crystal  case  method  remark  result
dissociative electron attachment to gas-phase HNSi yielding NH⁻ + Si  parent molecule: iminosilylene  ωB97M-V//ωB97X-D3(BJ)  not checked against measurements  thermochemical threshold at 0 K 6.29 eV
α-quartz SiO2(10-10) with 7.6 vicinal silanols per nm²  etch step (*O)3Si(OH) + HF(g) + HF(g) → (*O)3SiF + HF(g) + H2O(g) (HF replacing OH, with a second HF as the proton's relay), 1.31 nm² surface cell  HSE06-D3(BJ)//r²SCAN+rVV10 with a CCSD(T) cluster correction  not checked against measurements  pre-reaction coadsorption energy of the two molecules (negative values indicate binding) -0.99 eV; reaction energy from separated reactants to separated products 0.03 eV; ΔE (separated reactants → adsorbed products) -0.92 eV; E(both gaseous products desorbed) − E(both adsorbed) 0.95 eV
a free-standing (010) film of 8 cation layers cut from polar orthorhombic (Pca21) HfO2  polar axis c, with 2 × (O replaced by 2 F) on each face per 26 Å² cell  HSE06 on r²SCAN+rVV10 geometries  not checked against measurements; the k-mesh can miss a band edge  χ (bulk CBM, two-surface average) 2.35 eV
B3-type Al0.83Sc0.17N with La at 12.5% cation-site occupancy  unstressed, disorder represented by a single Al34Sc8La6N48 quasirandom cell  r²SCAN+rVV10  -  cell volume divided by the number of cation sites 24.17 Å3
gaseous RuH2(CO)  name: carbonyldihydridoruthenium  ωB97M-V//ωB97X-D3(BJ)  not checked against measurements; a ground state's spin is unsure  adiabatic ionisation potential (AIP) for forming the rearranged cation 7.95 eV
α-Si3N4  substitutional Na on the Si site, 6c site, 4 nitrogen neighbours, average distance 1.74 Å, chemical potentials fixed at the pure-element values  r²SCAN with HSE06 band edges  not converged with the cell's size; not checked against measurements  E_form (EF at midgap) 5.97 eV; favored charge state for the Fermi level at the gap center -1 e
gaseous Sn(SMe)4  name: tetrakis(methanethiolato)tin  binary-encounter-Bethe (BEB) theory on Hartree-Fock orbitals with an ωB97M-V threshold  not checked against measurements  maximum total electron-impact ionization cross section 30.6 Å²; electron kinetic energy at the ionisation cross-section peak (E_peak) 64 eV
reaction Ru(cymene)(tmm)(g) + 14 HCOOH(g) → Ru(s) + 28 CO(g) + 24 H2(g)  cymene: p-cymene, tmm: trimethylenemethane  ωB97M-V with measured sublimation enthalpies  this method missed its lab check  reaction enthalpy at 298 K 22.13 eV
amorphous In-Ga-Zn oxide (In:Ga:Zn = 1:3:2)  O atom (bonded to 2 Ga and 1 Zn; 3.70 Å from the defect) at interstitial H (charge -1; as a hydroxyl; nearest metals Zn at 2.5 Å, In at 2.7 Å, Ga at 2.8 Å, In at 2.8 Å and In at 3.0 Å)  r2SCAN  not checked against measurements; a learned potential made the glass; metals trap two of the electrons, and in HSE06 such forms are almost never as stable as charge +1; includes a lasting rearrangement of the glass; without the cell's charged background, about 0.2 eV higher per unit of positive charge; with the core hole its sign may differ  initial-state O 1s core-level binding energy shift relative to the O average in the defect-free film 0.03 eV; initial-state O 1s core-level binding energy shift relative to the same atom in the defect-free structure 0.00 eV
ClO2⁺ formation from gas-phase ClO2F (e⁻ + ClO2F → ClO2⁺ + F + 2e⁻)  -  PBE0-D3(BJ)//ωB97X-D3(BJ)  not checked against measurements  thermochemical threshold at 0 K 12.74 eV
non-crystalline InGaZnO4  Zn atom (bonded to 5 O; to 6 O without the defect; 3.79 Å from the defect) at an O vacancy (charge +2; the missing O was bonded to 2 Ga and 1 Zn; nearest metals Zn at 1.6 Å, Ga at 2.3 Å, Ga at 2.3 Å, Ga at 2.6 Å and Ga at 3.2 Å)  r2SCAN  such values missed their lab check; a learned potential made the glass; the sign means little, as η is near 1  ⁶⁷Zn NMR quadrupolar coupling parameter C_Q 17.8 MHz; quadrupolar asymmetry parameter ηQ 0.97
gaseous IrHF  name: fluorohydridoiridium  ωB97M-V without VV10//ωB97X-D3(BJ)  not checked against measurements; a ground state's spin is unsure  mean electronic polarisability at zero frequency 5.71 Å3